6-atom Fe nanocluster on the CH$_{3}$-capped Si(111) surface, one CH$_{3}$ per top Si atom, lowest form found, unreacted with the surface / rev-vdW-DF2 (remark: the same calculation in r2SCAN+rVV10 missed its lab check; may include a change of the surface itself; an atom lies within the surface; the lowest form lies wholly beneath the top layer; rests on an intact structure that is metastable against reacting with the surface; a cluster changed between flat and heaped in this method; the flat form may be barely stable, or a saddle; its magnetic state differs between methods; the flat form isn't level) / binding energy per atom against isolated adatoms (positive if bound): 0.82 eV / energy to detach one atom as an isolated adatom: 1.67 eV / energy per atom relative to the bulk metal: 0.88 eV / binding energy per atom against free atoms (positive if bound): 4.15 eV / energy to split into adsorbed clusters of 4 and 2 atoms: 2.68 eV / energy to split into adsorbed clusters of 3 and 3 atoms: 3.36 eV